crystal  space group  case  method  remark  result
reaction CH3COOH + SiF2(OSiH3)2 → SiF2(OSiH3)(OC(O)(CH3)) + SiH3(OH) in aqueous solution  -  1 mol dm⁻³ in pure water, undissociated forms, no explicit solvent  ωB97M-V/SMD//B3LYP-D4  checked against only a few measurements  G(products) − G(reactants) at 25 °C 39.8 kJ/mol; change in electronic energy on reaction 38.0 kJ/mol
a-InGaO (In:Ga = 1:2)  -  Ga atom (neighbours O at 1.82, 1.82 and 1.88 Å; nearest metal In at 3.01 Å; 1.71 Å from the defect) with the most spin in its sphere at an O vacancy (charge +1; the missing O was bonded to 2 In and 2 Ga; nearest metals Ga at 1.7 Å, In at 2.0 Å, In at 2.4 Å, Ga at 2.5 Å and Ga at 3.4 Å)  HSE06 on r2SCAN geometries  not checked against measurements; a learned potential made the glass; this method's Ga and In couplings were 30 to 70% too small in two measured radicals; the isotropic part lacks core polarization; this form is never the stable one in HSE06  a_iso for ⁶⁹Ga 1064 MHz; ⁶⁹Ga hyperfine tensor principal component with the smallest absolute value 999 MHz; ⁶⁹Ga hyperfine tensor eigenvalue of second-largest magnitude 1001 MHz; ⁶⁹Ga hyperfine tensor eigenvalue of greatest magnitude 1192 MHz
O vacancy at the 180° domain wall on (010) in polar orthorhombic (Pca2₁) ZrO2  -  tetragonal order parameter of equal sign on both sides, polar layers in registry, charge q = 0, defect at (0.25, 0.75, 0.25) referred to the nonpolar parent cell, O site (CN 3), 54 Å² of wall per defect  LDA on r2SCAN+rVV10 geometries  not checked against measurements  Eb to the domain wall (positive if attractive) 0.085 eV; abs(ΔE) between the two domains 0.001 eV
the aqueous conversion of [WO(C4H4O5)(OH)2] (octahedral, singlet, ligand bound by 1 alcohol O and 2 carboxyl O, protonated at carboxyl O) to [WO(C4H4O5)(OH)2(H2O)] (octahedral, singlet, ligand bound by 1 alcohol O and 1 carboxyl O, protonated at carboxyl O)  -  balanced by liquid water; ligand, in any protonation state: L-malate  ωB97M-V/SMD//B3LYP-D4 with 12 explicit outer waters and a learned potential's vibrations  not checked against measurements; unsure by about 10 kJ/mol  ΔG° at 25 °C 20.0 kJ/mol
pristine (110) facet of Mo  -  ordered monolayer of the amine C4H11N (R-NH2 → RNH2*, R = butyl), surface density 4.77 molecules per nm², 1 in each cell  rev-vdW-DF2  this kind of calculation missed its lab check  adlayer thickness from the outermost atom of the uncoated surface to that of the adsorbates, disregarding hydrogen 6.7 angstrom
diamond cubic Si  -  Sn–Ga defect pair (Sn(Si)–Ga(Si)), charge 0, spin 1/2, about C3v symmetry, nucleus: Sn with 3 Si at 2.53 Å and 1 Ga at 2.66 Å, part of the defect and with the most spin  HSE  probably depends on the cell's size  integrated spin magnetization in the atom's Voronoi volume 0.192 electrons; s-projected spin magnetization within the atom's PAW sphere 0.007 electrons; site-projected net spin of p character (PAW sphere) 0.128 electrons; d contribution to the site's PAW-sphere spin magnetisation 0.004 electrons
aqueous-phase silicon–oxygen bond cleavage by HF in hydrogen silsesquioxane modeled as the SiH(OH)2–OSiH3 cluster  -  3 extra explicit H2O, [etchant] = 1 M, associative pathway  PBE0-D3(BJ)/SMD//B3LYP-D4  this method missed its lab check; the change with temperature is unreliable  log10 k (Eyring, per bond, k in s⁻¹, 80 °C, 1 M etchant) 3.1
elementary step HCN* + * → CN* + H* on Ru(10-11)  -  -  harmonic transition-state theory on optB88-vdW//rev-vdW-DF2  the same calculation in rev-vdW-DF2 missed its lab check on barriers  log10(k1/s⁻¹), forward step, T = 200 °C 8.3; log10(k1/s⁻¹), forward step, T = 300 °C 9.2; log10(k1/s⁻¹), forward step, T = 400 °C 9.8; log10(k_rev/s⁻¹) at 300 °C, per site at unit coverages 5.7; log10 of the reactive sticking coefficient at 300 °C 0.0
gas-phase reaction Ti2Cl8 → 2 TiCl4  -  -  r2SCAN+rVV10//PBE0-D3(BJ)  not checked against measurements  enthalpy change of dissociation at 298 K 8.5 kJ/mol
free-standing Hf0.5Zr0.5O2 slab (parent phase: monoclinic P21/c, orientation: (010), cation layers: 6)  -  hafnium and zirconium occupying alternate planes, 4 H2O added to each face of the 27 Å² cell  r2SCAN+rVV10  not checked against measurements; some molecules are loosely bound and turn easily; sensitive to the arrangement of H  mean Bader charge of H2O bound to no cations (at the face with the lower vacuum level) -0.01 e
RhSi  P213  free-standing 1.07 nm diameter [110] nanowire, 46 atoms per repeat, as Rh23Si23  RPBE on rescaled r2SCAN geometries  this method missed its lab check on elements' work functions  workfunction ϕ 4.53 eV
the reaction Ni(CO)2* → Ni(CO)* + CO* on Al/Ni-terminated NiAl(110)  -  -  rev-vdW-DF2  -  stretched Ni-C bond length in the TS geometry (bond breaking) 2.50 angstrom; magnitude of the TS imaginary frequency with the slab atoms held fixed 93 cm-1; net Bader charge of the adsorbate at the transition state -0.75 e; ΔZPE‡ (forward) -0.01 eV